DFT results

We ran SCAN on GeSiCSn (R3m, No. 160) (remark: doubtful: it includes the strain energy of another functional's geometry) and found that its ΔHf is 0.26 eV per atom.

We ran AM05 on Ge5Si3 (P3m1, No. 156) and found that its calculated band gap is 0.18 eV.